Computed values

Crystal; Symmetry; Case; Method; Result
Cu2BaSe2; I4/mmm; -; r2SCAN; "frequency of the strongest IR mode 113 cm⁻¹; IR intensity of the most intense mode 518 km/mol; total infrared absorption intensity 881 km/mol; largest ωLO among the polar modes 166 cm⁻¹"
LiCrS2; P-3m1; at 300 K; r2SCAN; "cubic-to-harmonic force ratio in percent at classical thermal displacements 16; percent 4-phonon contribution to τ⁻¹ of heat-carrying phonons 15; percentage contribution of tunneling to thermal conductivity 2"
Zn2InAsO6; C2/c; holes; r2SCAN + SOC; "Seebeck coefficient S at T = 900 K and doping concentration 1e+18 cm⁻³ 896 μV/K; Seebeck coefficient S at T = 900 K and doping concentration 1e+19 cm⁻³ 698 μV/K; Seebeck coefficient S at T = 900 K and doping concentration 1e+20 cm⁻³ 499 μV/K; Seebeck coefficient S at T = 900 K and doping concentration 1e+21 cm⁻³ 303 μV/K"
Cd2MgO3; Cc; at 300 K; r2SCAN; "lattice contribution to the thermal conductivity 8.0 W m⁻¹ K⁻¹; isotope-pure lattice thermal conductivity (LTC) 8.2 W m⁻¹ K⁻¹; lattice thermal conductivity at a grain size of 100 nm 4.6 W m⁻¹ K⁻¹; thermal diffusivity of the lattice 3.5 mm²/s; isochoric volumetric heat capacity 2.30 MJ/(m³ K); anharmonic phonon line width in % of frequency (heat-capacity-weighted average) 1.2"
monoclinic BaCO3; -; -; r2SCAN; "average phonon frequency of the Ba atoms 101 cm⁻¹; average phonon frequency of the C atoms 996 cm⁻¹; average phonon frequency of the O atoms 470 cm⁻¹"
PrPS; Pnma; -; r2SCAN; "vibrational free energy at 50 K 38 meV atom⁻¹; vibrational free energy at 100 K 35 meV atom⁻¹; vibrational free energy at 200 K 20 meV atom⁻¹; vibrational free energy at 298 K -6 meV atom⁻¹; vibrational free energy at 600 K -126 meV atom⁻¹; vibrational free energy at 1000 K -344 meV atom⁻¹"
K4CsI5; Immm; -; r2SCAN+rVV10; "average phonon frequency of the Cs atoms 61 cm⁻¹; average phonon frequency of the K atoms 98 cm⁻¹; average phonon frequency of the I atoms 54 cm⁻¹"
FeRbF4; Pbcm; -; HSE06; "ε∞ 2.31; n 1.52; double refraction 0.008; R (below Eg) 0.043; electronic polarizability 6.66 Å³ per formula unit"